DFT results

[r2SCAN] Al5PAs3Sb in No. 44, (010)-oriented surface, 4.1 Å thick: theoretical band gap = 1.65 eV